La_Co in Co1 Si2 (Fm-3m, cubic) was studied in r²SCAN, where its QTAIM atomic charge q(La) equals 1.09 e, its local magnetic moment on La equals 0 Bohr magnetons, its Ω_rel equals 31.9 Å^3 and its shortest La-Si interatomic distance equals 2.85 Å.

La_Ta substitutional defect in amorphous Ta50N32O18 (averaged over sites) was studied in r²SCAN (remark: a learned potential made the glass), where its electrons lost by La according to Bader charge analysis equals 1.44 e, its atomic volume of La from Bader analysis equals 16.7 Å^3, its magnetic moment of La equals 0 Bohr magnetons and its NN distance around La equals 2.31 Å.

Within r²SCAN, an Y_La-Al_La pair in A-La2O3 (defect charge of 0) is found to have a Bader atomic charge at a single La site (distance to defect centre: 5.0 Å) of 2.09 e, a Bader atomic charge at a single O site (distance to defect centre: 5.3 Å) of -1.41 e and a Bader atomic charge at a single La site (distance to defect centre: 5.3 Å) of 2.11 e.